Simulation summary

- CdSiCTe [P3m1], B dopant on a Si site, 1 out of 9: GGA-PBEsol DOS within ~0.4 eV of EF 0.230 states/eV per atom
- Si5C2Ge3 [I-4m2], (100) facet, d_slab = 7.2 Å: optB88-vdW DOS within ~0.2 eV of EF 0.187 states/eV per atom
- 6H-SiC [P63mc], neutral O interstitial, 48-atom cell: GGA-PBEsol largest displacement of a host atom 0.475 Å
- AlGaP2 [P-4m2]: revPBE V/N 21.5 Å³ per atom
- Hf3Zr3CN5 [P31m]: GGA-PBEsol V/N 11.7 Å³ per atom
- rutile titanium dioxide [P42/mnm], (110) facet, d_slab = 12.9 Å: r²SCAN (remark: doubtful: it includes the strain energy of another functional's geometry) E_surf 0.62 J/m^2 [experiment: TiO2 (rutile, P42/mnm): mean surface energy 2.2 J/m² (surface enthalpy)]
- ScGaAl2O6 [R3], Sn dopant on a Ga site, 1 out of 4: MACE-MPA-0 (machine-learned potential) substitutional energy 1.43 eV
- Pb2ZrTiO6 [Pmm2]: GGA-PBEsol lattice constant a 4.007 Å, unit cell dimension b 7.932 Å, length of lattice vector c 4.274 Å
- Ti2Sn2S4Te3Se, two-dimensional crystal: GGA-PBE nearest-neighbor distance averaged over all atoms 2.563 Å, vertical distance between the top and bottom atoms 3.328 Å, lattice constant a 7.259 Å, unit cell dimension b 13.55 Å, avg. distance from Se to its 3 NNs 2.683 Å, avg. distance from Te to its 3 NNs 2.990 Å
- Pd5CdSe [P4/mmm]: BLYP DOS within ~0.4 eV of EF 0.362 states/eV per atom
- γ-copper(I) iodide [F-43m], (110) facet, d_slab = 4.2 Å: GGA-PBEsol conduction band minimum below the vacuum level 2.65 eV [experiment: CuI (F-43m): electron affinity 3 eV]
- HfTi5N6 [C2/m]: GGA-PBE lattice constant a 13.30 Å, unit cell dimension b 3.047 Å, length of lattice vector c 6.089 Å, ρ 6.940 g/cm³, nearest-neighbor distance averaged over all atoms 2.107 Å, β angle of the conventional unit cell 103.3 deg
- ScInO3 [R3c]: BLYP (remark: doubtful: it includes the strain energy of another functional's geometry) formation energy per atom -2.59 eV per atom
- ReCoP [Pnma], (010) surface, 7.6 Å film: vdW-DF-C09 (remark: doubtful: it includes the strain energy of another functional's geometry) E_surf 2.91 J/m^2
- SnSi5GeC5 [Pm]: r²SCAN V/N 12.7 Å³ per atom
- SnGe4Si [P1], As dopant on a Sn site, 1 out of 6: GGA-PBEsol (remark: doubtful) substitutional energy 0.35 eV